Computed values

r2SCAN+SOC predicts that the (101) surface of HfPd4Zn5 [P4/mmm] (6.0 Å film) has a work function of 4.28 eV.